Calculated properties

the aqueous cleavage of the Ga-O bond of Ga(OH)2(H2O)-OSi(OH)3 (a cluster model of a silicate of Ga) by H2O2 (keeping its O-O bond), 3 further explicit waters, etchant at 1 mol/L, a path on which the metal first binds the new group by ωB97M-V/SMD//B3LYP-D4 (remark: this method missed its lab check; includes the metal's uptake of water; the metal may hold too few waters; forms with a further bridge, which can be much lower, were left out) => INT3 ΔEel vs. isolated reactants (bond intact, new non-water group bound to the metal) -55.7 kJ mol⁻¹, electronic energy of the fourth saddle point (Ga–O dissociation step) relative to the separated-reactant asymptote -42.1 kJ mol⁻¹, Eel(product complex) − Eel(separated reactants) -51.4 kJ mol⁻¹